Calculated properties

Crystal & Space group & System & Method & Remark & Result \\
\hline
zinc-blende GeSi & F-43m & Er on Ge's site & r²SCAN with HSE06 band edges & not converged with the cell's size; a charge may not be stable; such peaks were too low in GaN; this method missed its lab check on levels & luminescence band maximum for radiative capture of an electron by the defect with charge 0 0.56 eV \\
3C-carborundum & - & W$_\text{i}$ & r²SCAN with HSE06 band edges & a lower state may be missing; such peaks were too low in GaN & emission maximum assuming radiative hole capture by a center of charge +1 0.80 eV \\
A-type lanthanum sesquioxide & - & W$_\text{i}$ & r²SCAN with HSE06 band edges & a lower state may be missing; an unsure finite-size correction; such peaks were too low in GaN & luminescence band maximum for radiative capture of an electron by the defect with charge +6 1.84 eV \\
ordered Hf$_{0.5}$Zr$_{0.5}$O$_{2}$ & Cmmm, orthorhombic & Ti$_\text{i}$ & r²SCAN with HSE06 band edges & a lower state may be missing; an unsure finite-size correction; such peaks were too low in GaN & emission maximum assuming radiative hole capture by a center of charge +3 1.87 eV \\